{"formula": "Ge4STe3", "sg": "Pm", "xc": "rVV10", "hole conductivity effective mass (directional harmonic mean) [mₑ]": 0.170, "Hill shear modulus [GPa]": 18.60, "Young's modulus E in the Hill approximation [GPa]": 47.05, "highest Γ-point phonon frequency of the simulation cell [cm-1]": 226.6, "VRH Poisson's ratio": 0.265}
{"formula": "beta-AlGaO3", "sg": "C2/m", "xc": "GGA-PBE", "hole conductivity effective mass (directional harmonic mean) [mₑ]": 4.500}
{"formula": "LiGaO2", "sg": "Pna21", "xc": "r²SCAN", "hole conductivity effective mass (directional harmonic mean) [mₑ]": 1.155}
{"formula": "Bi2Te2S", "sg": "R3m", "case": "sheet, 2 layers", "xc": "DFT-LDA", "hole conductivity effective mass (directional harmonic mean) [mₑ]": 0.291}
{"formula": "NaLiGa2Te4", "sg": "I-4", "xc": "GGA-PBEsol", "hole conductivity effective mass (directional harmonic mean) [mₑ]": 0.385, "Hill shear modulus [GPa]": 7.71, "Young's modulus E in the Hill approximation [GPa]": 21.10, "highest Γ-point phonon frequency of the simulation cell [cm-1]": 264.5, "VRH Poisson's ratio": 0.368, "longitudinal sound speed in the polycrystalline material [km/s]": 2.880}
{"formula": "Sb2SSeTe", "sg": "R3m", "xc": "DFT-LDA", "hole conductivity effective mass (directional harmonic mean) [mₑ]": 0.297}
{"formula": "KLiBi2Al2Ta2O12", "sg": "I4mm", "xc": "GGA-PBEsol", "remark": "doubtful", "hole conductivity effective mass (directional harmonic mean) [mₑ]": 1.471}
{"formula": "ZnSc2S4", "sg": "Fd-3m", "xc": "mBJ", "hole conductivity effective mass (directional harmonic mean) [mₑ]": 0.605}
{"formula": "CdMg3Zn2Se6", "sg": "P3m1", "xc": "DFT-LDA", "hole conductivity effective mass (directional harmonic mean) [mₑ]": 0.418, "Hill shear modulus [GPa]": 18.00, "Young's modulus E in the Hill approximation [GPa]": 48.87, "single-crystal elastic constant C11 [GPa]": 82.19, "single-crystal elastic constant C12 [GPa]": 46.05, "single-crystal elastic constant C13 [GPa]": 40.07}
{"formula": "SnGe7Se5TeS2", "sg": "Pm", "xc": "DFT-LDA", "hole conductivity effective mass (directional harmonic mean) [mₑ]": 0.447}
{"formula": "beta-tin nitride", "xc": "r²SCAN", "remark": "doubtful", "hole conductivity effective mass (directional harmonic mean) [mₑ]": 2.685}
{"formula": "ZrSnS4", "sg": "P2/m", "xc": "r²SCAN+rVV10", "remark": "doubtful: the gap is so narrow that the bands may be inverted", "hole conductivity effective mass (directional harmonic mean) [mₑ]": 0.629}
{"formula": "Sc4MgZnO8", "sg": "F-43m", "xc": "GGA-PBEsol", "hole conductivity effective mass (directional harmonic mean) [mₑ]": 1.062, "Hill shear modulus [GPa]": 75.37, "Young's modulus E in the Hill approximation [GPa]": 195.0, "highest Γ-point phonon frequency of the simulation cell [cm-1]": 619.1, "Sc2ZnO4–Sc2MgO4 mixing energy (Fd-3m endmembers as reference) [meV per atom]": -1.124, "VRH Poisson's ratio": 0.294}
{"formula": "Lu2TaNbO8", "sg": "P2", "xc": "mBJ", "hole conductivity effective mass (directional harmonic mean) [mₑ]": 2.463}
{"formula": "InGaSeTe", "sg": "Cm", "xc": "PBE+D3(BJ)", "hole conductivity effective mass (directional harmonic mean) [mₑ]": 0.150}
{"formula": "r-BN", "sg": "R3m", "case": "sheet, 2 layers", "xc": "LDA (VWN)", "hole conductivity effective mass (directional harmonic mean) [mₑ]": 1.291}
{"formula": "MgCdZn2O4", "sg": "Amm2", "xc": "PBE+D3", "hole conductivity effective mass (directional harmonic mean) [mₑ]": 0.521, "MgZnO2–CdZnO2 mixing energy (Cmmm endmembers as reference) [meV per atom]": 19.65}
{"formula": "AlGa3TeSeS2", "sg": "P1", "xc": "DFT-LDA", "hole conductivity effective mass (directional harmonic mean) [mₑ]": 0.607, "Al4TeSeS2–Ga4TeSeS2 mixing energy (Pm endmembers as reference) [meV per atom]": -13.06}
{"formula": "4H-lead iodide", "sg": "P63mc", "xc": "PBEsol+D3(BJ)", "hole conductivity effective mass (directional harmonic mean) [mₑ]": 0.851}
{"formula": "Mg2SnGeO6", "sg": "Cm", "xc": "mBJ", "remark": "doubtful", "hole conductivity effective mass (directional harmonic mean) [mₑ]": 6.155}
{"formula": "CdTeMoO6", "sg": "P-421m", "case": "isolated sheet, 2-layer", "xc": "r²SCAN", "hole conductivity effective mass (directional harmonic mean) [mₑ]": 5.968}
{"formula": "Pb2ZrTiO6 (PZT 50/50)", "sg": "Fm-3m", "xc": "GGA-PBE", "hole conductivity effective mass (directional harmonic mean) [mₑ]": 0.452}
{"formula": "Na6AuAgO4", "sg": "Cmmm", "xc": "GGA-PBE", "hole conductivity effective mass (directional harmonic mean) [mₑ]": 4.492, "Hill shear modulus [GPa]": 15.21, "Young's modulus E in the Hill approximation [GPa]": 40.27, "highest Γ-point phonon frequency of the simulation cell [cm-1]": 564.5}
{"formula": "WMo3S8", "sg": "Cm", "case": "isolated sheet, 1L nanosheet", "xc": "r²SCAN+rVV10", "remark": "doubtful", "hole conductivity effective mass (directional harmonic mean) [mₑ]": 2.864}
{"formula": "HfSnS4", "sg": "Imma", "xc": "GGA-PBEsol", "remark": "doubtful: the gap is so narrow that the bands may be inverted", "hole conductivity effective mass (directional harmonic mean) [mₑ]": 0.404}
{"formula": "Sc3InGaN5", "sg": "Cm", "xc": "r²SCAN", "hole conductivity effective mass (directional harmonic mean) [mₑ]": 0.480}
{"formula": "InGaN2", "sg": "C2/m", "xc": "DFT-LDA", "remark": "doubtful: the gap is so narrow that the bands may be inverted", "hole conductivity effective mass (directional harmonic mean) [mₑ]": 0.605}
{"formula": "B2CSe", "sg": "R3m", "xc": "DFT-LDA", "hole conductivity effective mass (directional harmonic mean) [mₑ]": 0.362}
{"formula": "CsRbPdBr3Cl3", "sg": "C2", "xc": "r²SCAN", "remark": "doubtful", "hole conductivity effective mass (directional harmonic mean) [mₑ]": 1.177}
{"formula": "HfSiC2", "sg": "R3m", "xc": "GGA-PBEsol", "remark": "doubtful", "hole conductivity effective mass (directional harmonic mean) [mₑ]": 1.118}
{"formula": "Sn3Si5", "sg": "P1", "xc": "SCAN", "hole conductivity effective mass (directional harmonic mean) [mₑ]": 0.140}
{"formula": "HfTiGeSiO8", "sg": "Pm", "xc": "GGA-PBEsol", "hole conductivity effective mass (directional harmonic mean) [mₑ]": 1.731, "HfGe2SiO8–HfTi2SiO8 mixing energy (Pm endmembers as reference) [meV per atom]": -3.692}